DFT results

| compound | case | functional | remark | log10(k/s⁻¹) for the lowest-barrier M–H → hydroxyl conversion at 100 °C, q = +1 | log10(k/s⁻¹) for the lowest-barrier M–H → hydroxyl conversion at 250 °C, q = +1 | log10(k/s⁻¹) for the lowest-barrier M–H → hydroxyl conversion at 400 °C, q = +1 |
|---|---|---|---|---|---|---|
| one hydrogen atom at an oxygen vacancy site in a-InGaZnO4 (cooling rate of 270 K/ps) | averaged over sites | HSE06 + transition-state theory with r2SCAN prefactors | a learned potential made the glass; not checked against measurements; in r2SCAN it would probably ionise first at some sites | -3.4 | 1.4 | 4.1 |